Computed values

crystal; symmetry; system; functional; result; measured
rhombohedral SnBi2S6; R3; biaxially strained by +1% in the (0001) plane; PBE+D3(BJ); "cell length a 6.498 Å; c lattice constant 18.91 Å; mass per unit volume 5.251 g/cm^3; average nearest-neighbor distance 2.621 Å; shortest S–neighbor distance in the first coordination shell 2.541 Å; largest S–ligand distance in the first coordination shell 2.824 Å"; -
monoclinic CsRbFe4As4; C2/m; ferromagnetic order; DFT-PBEsol; "cell length a 15.33 Å; length of lattice vector b 3.703 Å; c lattice constant 7.403 Å; mass per unit volume 6.037 g/cm^3; average nearest-neighbor distance 2.546 Å; angle β between the conventional lattice vectors a and c 103.9 °"; -
AgNbS3; R3c; +3.6% uniaxial strain along [1-100]; DFT-PBEsol; "cell length a 6.486 Å; c lattice constant 16.71 Å; mass per unit volume 4.994 g/cm^3; average nearest-neighbor distance 2.360 Å; shortest Nb–neighbor distance in the first coordination shell 2.322 Å; largest Nb–ligand distance in the first coordination shell 2.627 Å"; -
tetragonal Pb2ZrTiO6; P4mm; biaxially strained by -1.2% in the (110) plane; DFT-PBEsol; "cell length a 5.621 Å; c lattice constant 4.220 Å; mass per unit volume 8.091 g/cm^3; average nearest-neighbor distance 2.033 Å; shortest Zr–neighbor distance in the first coordination shell 1.979 Å; largest Zr–ligand distance in the first coordination shell 2.242 Å"; -
trigonal InGa3Se2S2; P3m1; biaxially strained by +2.4% in the (0001) plane; PBE+D3(BJ); "cell length a 3.844 Å; c lattice constant 15.67 Å; mass per unit volume 4.520 g/cm^3; average nearest-neighbor distance 2.482 Å; shortest Se–neighbor distance in the first coordination shell 2.502 Å; largest Se–ligand distance in the first coordination shell 2.504 Å"; -
orthorhombic PtNiGeSi; Pmn21; +1.5% uniaxial strain parallel to [010]; DFT-PBEsol; "cell length a 3.471 Å; length of lattice vector b 5.592 Å; c lattice constant 5.821 Å; mass per unit volume 10.42 g/cm^3; average nearest-neighbor distance 2.398 Å; shortest Ni–neighbor distance in the first coordination shell 2.360 Å"; -
rhombohedral ZnGeN2; R3m; biaxially strained by -0.8% in the (0001) plane; DFT-PBEsol; "cell length a 3.158 Å; c lattice constant 15.82 Å; mass per unit volume 6.052 g/cm^3; average nearest-neighbor distance 1.867 Å; shortest N–neighbor distance in the first coordination shell 1.777 Å; largest N–ligand distance in the first coordination shell 2.078 Å"; -
cubic CuCr2O4; Fd-3m; biaxially strained by -0.75% in the (111) plane; DFT-PBE; "cell length a 8.350 Å; mass per unit volume 5.284 g/cm^3; average nearest-neighbor distance 1.982 Å; shortest Cu–neighbor distance in the first coordination shell 2.006 Å; largest Cu–ligand distance in the first coordination shell 2.008 Å; εzz (z normal to the (111) plane) 0.727 %"; "unstrained CuCr2O4 (spinel, Fd-3m): a = 8.35 Å; unstrained CuCr2O4 (tetragonal spinel, I41/amd): density 5.4 g/cm³"
tetragonal ordered Hg0.25Zn0.75S; P-4m2; biaxially strained by +2.4% in the (001) plane; DFT-PBEsol; "cell length a 3.949 Å; c lattice constant 10.74 Å; mass per unit volume 5.206 g/cm^3; average nearest-neighbor distance 2.365 Å; shortest S–neighbor distance in the first coordination shell 2.338 Å; largest S–ligand distance in the first coordination shell 2.529 Å"; -
tetragonal TiNb2CN2; I4mm; +0.8% uniaxial strain parallel to [001]; DFT-PBE; "cell length a 3.107 Å; c lattice constant 13.27 Å; mass per unit volume 7.097 g/cm^3; average nearest-neighbor distance 2.158 Å; shortest Nb–neighbor distance in the first coordination shell 2.188 Å; largest Nb–ligand distance in the first coordination shell 2.286 Å"; -
monoclinic Ru2Al9; P21/c; at a pressure of 6 GPa; DFT-PBE; "cell length a 6.226 Å; length of lattice vector b 6.443 Å; c lattice constant 8.626 Å; mass per unit volume 4.300 g/cm^3; average nearest-neighbor distance 2.488 Å; shortest Ru–neighbor distance in the first coordination shell 2.443 Å"; -
cubic KLaHfTiO6; F-43m; at a pressure of 6 GPa; DFT-r2SCAN; "cell length a 7.919 Å; mass per unit volume 6.693 g/cm^3; average nearest-neighbor distance 2.115 Å; shortest Ti–neighbor distance in the first coordination shell 1.931 Å; largest Ti–ligand distance in the first coordination shell 1.931 Å; relative volume change -2.909 %"; -